According to r2SCAN+rVV10, AlCuSeTe (R3m) has a density of states within about 0.2 eV of the Fermi level of 0.190 states/eV per atom and a mean Fermi velocity of 3.303 10⁵ m/s.